First-principles data

We ran r2SCAN on HSE06 geometries on nitrogen incorporated on the oxygen sublattice in α-quartz silica [P3221] (charge 0, spin 1/2, about C1 symmetry, nucleus: O with 2 Si at 1.61 to 1.62 Å, 2.67 Å from the atom with the most spin) (remark: in a test radical the isotropic part was over 25% off the all-electron value) and found that its Fermi contact hyperfine coupling a_iso of ¹⁷O is -2.83 MHz and its oxygen-17 anisotropic hyperfine constant b, defined by A∥ = a + 2b is -4.53 MHz. When a silicon–nitrogen defect pair (Si_Hf–N_i) in monoclinic hafnium oxide [P21/c] (charge 0, spin 1/2, about C1 symmetry, nucleus: O with 1 Si at 1.85 Å and 3 Hf at 2.21 to 2.49 Å, 2.68 Å from the atom with the most spin) is calculated with r2SCAN on HSE06 geometries (remark: this charge is never the stable one; in a test radical the isotropic part was over 25% off the all-electron value), the Fermi contact hyperfine coupling a_iso of ¹⁷O is -5.41 MHz and the oxygen-17 anisotropic hyperfine constant b, defined by A∥ = a + 2b is -2.61 MHz.